First-principles data

Crystal	Symmetry	System	Method	Remark	⁷³Ge quadrupolar coupling constant [MHz]	net spin within the atom's Voronoi cell [electrons]
rutile GeO2	P42/mnm	As on Ge's site next to Si on Ge's site, charge 0, spin 1/2, about C2v symmetry, nucleus: Ge with 6 O at 1.86 to 1.91 Å, 3.48 Å from the atom with the most spin, mean of 2 alike	DD-PBE0 on HSE06 geometries	this charge is never the stable one	18.4	0.005